Q: What does mTASK give for tetragonal HfFe₂Pd₉ [P4/mmm]?
A: The calculated bandgap is 0.00 eV.

Q: What does vdW-DF-C09 give for InAl2B2Sb4P [Imm2] (remark: doubtful)?
A: The CBM effective mass is 0.19 m_e.

Task: estimate the mBJ result for hexagonal RbPbGeO₃F [P6̄m2] (remark: doubtful).
Answer: CBM effective mass 0.66 m_e

Task: estimate the hybrid DFT (HSE06) result for tetragonal Sc₄In₃N₇ [I4/mmm] (I4/mmm-type order, 38% pairs of dissimilar atoms).
Answer: calculated bandgap 1.52 eV